Calculated properties

LAK ΔSCF on r2SCAN geometries run on amorphous ternary oxide containing indium and gallium in a mole ratio of 3 to 1, O atom (of a hydroxyl; neighbours In at 2.21 Å (which has 6 O), In at 2.25 Å (6 O), In at 2.41 Å (7 O); H at 0.973 Å; 0.97 Å from the defect) at interstitial H (charge +1; as a hydroxyl; nearest metals In at 2.7 Å, In at 2.8 Å, In at 2.8 Å, Ga at 3.0 Å and In at 3.2 Å) (remark: a learned potential made the glass; includes a lasting rearrangement of the glass; without the cell's charged background, about 0.2 eV higher per unit of positive charge) finished: core-level O 1s binding-energy shift (relative to its element's mean in the defect-free film) = 1.59 eV